Simulation summary

Task: estimate the r²SCAN result for Mg2Ni2In [C2/c].
Answer: volume-specific absorption cross-section σ_abs/V of a small sphere in H₂O (400–700 nm) 16 μm²/μm³ and volume-specific absorption cross-section σ_abs/V of a small sphere in H₂O (700–1350 nm) 4.7 μm²/μm³

Task: estimate the r2SCAN+rVV10 result for RbRhIrSb2 [I-4m2].
Answer: colour parameter L* 73, CIE 1976 a* coordinate -7, b* 7 and colour coordinate C* (CIELAB) 10

Task: estimate the r²SCAN result for Tl3RuO7 [Pbam].
Answer: Fermi-level density of states 0.073 per eV per atom

Task: estimate the r²SCAN result for La5Ag2Al [I4/mcm].
Answer: mean La Bader volume 28.6 Å^3, mean Ag Bader volume 31.2 Å^3 and mean Al Bader volume 37.3 Å^3